At the r2SCAN level, LiScTl2 intermetallic (P4/mmm) shows a V/N of 21.9 Å3/atom.